Simulation summary

loss of one O atom from adsorbed MoOI to the Mo(111) surface, leaving MoI* and O*; RPBE//rev-vdW-DF2 (remark: this method puts whole depositions too far uphill); ΔE of reaction with adsorbates at infinite separation: 0.49 eV
clean Ru(0001), reaction C4H9S* + H2O → BuSH + OH* at a full inhibitor layer of butanethiol (bound by BuSH → C4H9S* + ½ H2; 5.7 per nm²), 1.57 nm² supercell; optB88-vdW//r2SCAN+rVV10 (remark: r2SCAN+rVV10 missed its lab check on layers' densities and losses); reaction energy with the products still adsorbed, referenced to the separated reactants: 0.89 eV; E(separated products) − E(separated reactants): 2.19 eV; E(separated products) − E(separated reactants), with the surface annealed: 1.52 eV; energy of desorption of the volatile product: 1.30 eV
(101) surface of α-cristobalite SiO$_2$ with an areal chlorine density of 4.9 nm⁻², reaction Cl* + SiMe3(NMe2) → NMe2* + SiMe3Cl (SiMe3(NMe2) = (dimethylamino)trimethylsilane), 1.63 nm² supercell; rev-vdW-DF2//r2SCAN+rVV10 (remark: not checked against measurements); reaction energy with the products still adsorbed, referenced to the separated reactants: -0.58 eV; E(separated products) − E(separated reactants): -0.35 eV; E(separated products) − E(separated reactants), with the surface annealed: -0.46 eV; energy of desorption of the volatile product: 0.23 eV